Computed values

[LAK on r2SCAN geometries] amorphous InGaZnO4 with a low mass density of 5.24 g cm⁻³, O atom (bonded to 2 In, 1 Ga and 1 Zn at 1.90 to 2.12 Å), defect-free, quenched sample 1 (remark: such values missed their lab check; a learned potential made the glass): C_Q(¹⁷O) = -2.76 MHz